DFT results

crystal; space group; system; functional; remark; volume per atom [Å^3/atom]
Ca2 S1 Se1; R3̄m; +1.5% strain applied along the [0001] axis; DFT (r2SCAN); -; 25
Hg2 S1 Te1; P4̄m2; (001) plane strained biaxially by +1%; DFT (LDA); -; 29
Si1 Sn1; Cm; -; MACE-MPA-0 (machine-learned potential); -; 27
Co3 Hf2 Ir1; R3̄m; -; HISS; doubtful: the cells may be in different spin or electronic states, so their differences needn't come from the stated change; 15